Calculated properties

We ran MACE-MPA-0 (machine-learned potential) on BaHfO₆Sc₂ (Pmc2₁) and found that its bulk modulus is 146 GPa.

We ran DFT (PBEsol) on CCrMoSi₂Y₂ (Cm) and found that its bulk modulus is 146 GPa.

When FeNi₅ (Cmmm) is calculated with MACE-MPA-0 (machine-learned potential), the bulk modulus is 205 GPa.

We ran MACE-MPA-0 (machine-learned potential) on Hg₂S₃TeZn₂ (P3m1) and found that its bulk modulus is 45 GPa.

We ran SevenNet-l3i5 (machine-learned potential) on Al₇Nb₅Ta (R3m) and found that its bulk modulus is 158 GPa.

When Ba₂Fe₂O₉SnSr (P-3m1) is calculated with MACE-MPA-0 (machine-learned potential), the bulk modulus is 122 GPa.

When Ta2Ir5RuSi4 (I4/mmm) is calculated with DFT (PBEsol), the bulk modulus is 289 GPa.

When AsHRb₂Zn (P2₁/m) is calculated with PET-OMat-S (machine-learned potential), the bulk modulus is 17 GPa.

When BGa₂InP₄ (Pm) is calculated with DFT (PBEsol), the bulk modulus is 90 GPa.

We ran SevenNet-0 (machine-learned potential) on FeGaRhRu (F-43m) and found that its bulk modulus is 203 GPa.

When Cd₈S₆SeTe (Pm) is calculated with PET-MAD-S 1.6 (machine-learned potential), the bulk modulus is 55 GPa.

When CdMgSSe (Cm) is calculated with PET-OMAD-S (machine-learned potential), the bulk modulus is 52 GPa.

Experiment gives Mo2O8Zr (α, P-31c) a bulk modulus of 17 GPa. When Mo₂O₈Zr (P-3m1) is calculated with rev-vdW-DF2, the bulk modulus is 31 GPa.

When As₂S₅Sc₈Se (Immm) is calculated with PET-OMAD-S (machine-learned potential), the bulk modulus is 97 GPa.

We ran DFT (PBEsol) on BiC₂GeHf₄ (P-6m2) and found that its bulk modulus is 146 GPa.

We ran PET-OMAD-S (machine-learned potential) on ordered Ta₀.₂₅Nb₀.₇₅S₂ (Immm) (remark: doubtful: the cell is unstable against strain in DFT) and found that its bulk modulus is 113 GPa.

When Co11Cu3 (P-6m2) is calculated with DFT (PBEsol), the bulk modulus is 222 GPa.

When MgHfCuZn (F-43m) is calculated with MACE-MPA-0 (machine-learned potential), the bulk modulus is 96 GPa.

We ran DFT (PBEsol) on Ga₂Mg₅Rh₄ (P-1) and found that its bulk modulus is 108 GPa.

We ran r2SCAN meta-GGA on Co₂Ge₂Nb (I4/mmm) and found that its bulk modulus is 194 GPa.

When AgTe₆Ti₃ (R-3) is calculated with DFT (PBEsol), the bulk modulus is 43 GPa.

We ran DFT (PBEsol) on AlCo₃Pt₂ (P4/mmm) and found that its bulk modulus is 226 GPa.

When Sc8Sn3GeSe4 (R-3m) is calculated with PET-OMAD-S (machine-learned potential), the bulk modulus is 72 GPa.

When Ca₂Ni (Pnma) is calculated with DFT (PBEsol), the bulk modulus is 26 GPa.

When BiS₆Sb₃ (P2₁/m) is calculated with DFT (PBEsol), the bulk modulus is 36 GPa.

When Mo₂S₄Te₂W (Cm) is calculated with PET-OMat-S+D3(BJ) (machine-learned potential), the bulk modulus is 60 GPa.

When BaMo₃Te₃ (P6₃/m) is calculated with DFT (PBEsol), the bulk modulus is 57 GPa.

We ran EAM (force field) on CoNiCu5 (C2/c) and found that its bulk modulus is 129 GPa.

We ran EAM (force field) on Ag₂AlPd₄ (P1) and found that its bulk modulus is 148 GPa.

We ran r2SCAN meta-GGA on Hf₂PbPt (P4/mmm) and found that its bulk modulus is 140 GPa.

We ran PET-MAD-S 1.6 (machine-learned potential) on CdSeSn₅Te₅ (Cm) and found that its bulk modulus is 28 GPa.

When Bi₂MgSn (I-42d) is calculated with DFT (PBEsol), the bulk modulus is 33 GPa.